Computed values

formula  space group  case  theory  remark  defect formation energy [eV]
potassium phosphide  P6₃/mmc, no. 194  neutral missing P atom, supercell of 24 atoms, under potassium-rich conditions  GGA-PBEsol  doubtful: it includes the strain energy of another functional's geometry  1.48
La2Cl3I3  Amm2  neutral La interstitial, 24-atom cell, from the pure elements  DFT-LDA  -  0.58
zirconia  Pca2₁, no. 29  neutral missing O atom (4-fold site), supercell of 24 atoms, under oxygen-rich conditions  r²SCAN  doubtful: it includes the strain energy of another functional's geometry  6.27
LiPt₆Pd  P4/mmm, no. 123  neutral B interstitial, relative to the pure elements, supercell of 32 atoms  GGA-PBE  -  -0.47
YAl₃O₆  R3, no. 146  neutral missing Al atom (site 2 of 3), relative to the pure elements, supercell of 40 atoms  optB86b-vdW  doubtful: it includes the strain energy of another functional's geometry  11.49
AgCuIn2S4  I-4  neutral In vacancy (site 1 of 2), 32-atom cell, from the pure elements  PET-OMat-S (machine-learned potential)  -  3.28
PdPtTe₂Se₂  P3m1, no. 156  neutral missing Se atom (next to 3 Pt), relative to the pure elements, supercell of 24 atoms  GGA-PBE  doubtful: it includes the strain energy of another functional's geometry  1.52
cubic magnesium peroxide  -  neutral Li interstitial, supercell of 24 atoms, under magnesium-rich conditions  GGA-PBEsol  doubtful: it includes the strain energy of another functional's geometry  1.75
TiNbB4  P-3m1  neutral Nb-on-Ti antisite, 54-atom cell, from the pure elements  GGA-PBEsol  -  1.10
ordered Ta₀.₅Nb₀.₅P  Cm, no. 8  neutral Kr interstitial, relative to the pure elements, supercell of 36 atoms  AM05  doubtful: it includes the strain energy of another functional's geometry  11.21
SnSi₂CGe₂  P3m1, no. 156  neutral Sn on the Ge site (next to 4 Si), relative to the pure elements, supercell of 24 atoms  SevenNet-0 (machine-learned potential)  -  0.66
θ-tantalum nitride  P6̄m2, no. 187  neutral missing N atom, supercell of 36 atoms, under tantalum-rich conditions  GGA-PBEsol  -  2.50
Na2TaNbO6  C2  neutral Na vacancy (site 2 of 2), 30-atom cell, from the pure elements  r²SCAN  -  5.21
B₆P₅As  Cm, no. 8  neutral missing P atom (site 4 of 5), relative to the pure elements, supercell of 36 atoms  DFT-LDA  doubtful: it includes the strain energy of another functional's geometry  6.17
ordered AlP₀.₄As₀.₆  Cm, no. 8  neutral missing As atom (site 1 of 3), relative to the pure elements, supercell of 30 atoms  GGA-PBEsol  -  3.92
VWSi₂C₄  P3m1, no. 156  neutral missing Si atom (site 2 of 2), relative to the pure elements, supercell of 32 atoms  PET-OMat-S (machine-learned potential)  -  4.29
ordered Cd₀.₅Hg₀.₅S₀.₅Se₀.₅  R3m, no. 160  neutral Hg on the Se site, 28-atom supercell, -3% in-plane biaxial strain, (0001)-oriented in the ordered crystal's frame, pure-element reservoirs  GGA-PBEsol  -  2.36
Pb₄SnTe₅  C2/m, no. 12  neutral Sn on the Pb site (site 1 of 2), relative to the pure elements, supercell of 30 atoms  rSCAN  doubtful: it includes the strain energy of another functional's geometry  0.47
HAlSe₂  Pnma, no. 62  neutral missing Se atom (3-fold site), relative to the pure elements, supercell of 32 atoms  PBE+D3(BJ)  doubtful: it includes the strain energy of another functional's geometry  1.24
ordered Ge₁.₅Si₁.₅N₄  P6̄, no. 174  neutral missing Ge atom, relative to the pure elements, supercell of 42 atoms  r²SCAN+D3(BJ)-ATM  doubtful: it includes the strain energy of another functional's geometry  9.22
TaNbSe2Te2  P-6m2  neutral Te-on-Se antisite, 24-atom cell, from the pure elements  r²SCAN  doubtful: it includes the strain energy of another functional's geometry  0.78
niobium phosphide  I4₁md, no. 109  neutral missing Nb atom, supercell of 36 atoms, under niobium-rich conditions  PET-OMat-S (machine-learned potential)  -  3.71
layered hexagonal aluminum nitride  P6₃/mmc, no. 194  neutral Li interstitial, supercell of 32 atoms, under nitrogen-rich conditions  GGA-PBE  -  4.24
Ge₅SiAsP₅  -  neutral missing P atom (site 2 of 5) in a sheet, relative to the pure elements, supercell of 36 atoms  GGA-PBE  doubtful  2.49